Compound  Symmetry  Method  Result
Ca₂In₃  Fdd2  r2SCAN meta-GGA  Im ε_inter at ħω = 3 eV 10; Im ε_inter at ħω = 5 eV 4.6
Y4SbPSe2  P2/m  r²SCAN+rVV10  Im ε_inter at ħω = 0.5 eV 11; Im ε_inter at ħω = 0.75 eV 4.4; Im ε_inter at ħω = 1 eV 8.2; Im ε_inter at ħω = 1.25 eV 4.0; Im ε_inter at ħω = 1.5 eV 2.7; Im ε_inter at ħω = 2 eV 3.7
Sc₅Al₂Bi₂  Cmce  r2SCAN meta-GGA  Im ε_inter at ħω = 3 eV 12; Im ε_inter at ħω = 5 eV 8.2
SrIrCu2  R3m  r2SCAN meta-GGA  Im ε_inter at ħω = 0.5 eV 20; Im ε_inter at ħω = 0.75 eV 18; Im ε_inter at ħω = 1 eV 23; Im ε_inter at ħω = 1.25 eV 20; Im ε_inter at ħω = 1.5 eV 15; Im ε_inter at ħω = 2 eV 14